lone Cu ad-atom on Rh(110)
functional: GGA-PBEsol
shortest distance to an Rh atom at the most stable adsorption site: 2.45 Å
adsorption height at the most stable site, measured from the clean surface's topmost atom: 1.17 Å
net atomic charge from Bader analysis at the most stable site: 0.11 e
abs(m_s) of the adatom from Hirshfeld partitioning, lowest-energy adsorption site: 0.00 μ_B